DFT results

| compound | space group | functional | result |
|---|---|---|---|
| MgGaS2Cl | P-3m1 | r2SCAN+rVV10 | calculated density 3.04 g/cm3; E_hull (compound itself excluded from the hull) 11 meV per atom; atomization energy per atom 3.88 eV atom⁻¹ |
| Al12Ta | P6_3/m | DFT (PBEsol) | calculated density 3.97 g/cm3; E_hull (compound itself excluded from the hull) 101 meV per atom; D(EF) 0.62 per eV per atom |
| silver trifluoride (AgF3) | C2/c | DFT (r2SCAN) | calculated density 4.82 g/cm3; E_hull (compound itself excluded from the hull) 6 meV per atom; atomization energy per atom 2.53 eV atom⁻¹ |
| PdMnGe | P-62m | DFT (r2SCAN) | calculated density 8.64 g/cm3; E_hull (compound itself excluded from the hull) 10 meV per atom; atomization energy per atom 4.13 eV atom⁻¹; D(EF) 0.39 per eV per atom |
| In2MnNiO6 | P2_1/c | r2SCAN+U | calculated density 7.00 g/cm3; E_hull (compound itself excluded from the hull) 43 meV per atom |
| cubic perovskite URbO3 | - | DFT (r2SCAN) | calculated density 7.59 g/cm3; E_hull (compound itself excluded from the hull) -62 meV per atom; atomization energy per atom 6.13 eV atom⁻¹ |
| CrAl3O6 | R3 | r2SCAN+U | calculated density 4.31 g/cm3 |
| Au2Ta4C3 | P-3m1 | DFT (r2SCAN) | calculated density 15.76 g/cm3; E_hull (compound itself excluded from the hull) 1 meV per atom; atomization energy per atom 7.39 eV atom⁻¹; D(EF) 0.24 per eV per atom |
| Zn4Ir4Ba3 | I-43m | DFT (r2SCAN) | calculated density 9.71 g/cm3; atomization energy per atom 4.02 eV atom⁻¹; D(EF) 0.045 per eV per atom |
| AlCuBPN4 | I-4 | r2SCAN+rVV10 | calculated density 4.58 g/cm3; atomization energy per atom 5.46 eV atom⁻¹ |
| GaZn4SbSe8 | P-4 | r2SCAN+rVV10 | calculated density 5.33 g/cm3; E_hull (compound itself excluded from the hull) 78 meV per atom; atomization energy per atom 3.02 eV atom⁻¹ |
| Hf4Fe4Sn3Sb | P-43m | DFT (r2SCAN) | calculated density 9.88 g/cm3; atomization energy per atom 4.91 eV atom⁻¹; D(EF) 0.292 per eV per atom |
| PdP4F12 | I-43m | r2SCAN+rVV10 | calculated density 2.91 g/cm3; E_hull (compound itself excluded from the hull) 13 meV per atom; atomization energy per atom 4.18 eV atom⁻¹ |
| CrMg3N4 | I-42m | r2SCAN+rVV10 | calculated density 3.15 g/cm3; E_hull (compound itself excluded from the hull) 40 meV per atom; atomization energy per atom 4.42 eV atom⁻¹ |
| Hf7SnO16 | P2 | DFT (r2SCAN) | calculated density 9.20 g/cm3; E_hull (compound itself excluded from the hull) 31 meV per atom; atomization energy per atom 7.41 eV atom⁻¹ |
| MgGaBO4 | Imma | DFT (r2SCAN) | calculated density 4.85 g/cm3; E_hull (compound itself excluded from the hull) 310 meV per atom; atomization energy per atom 5.43 eV atom⁻¹ |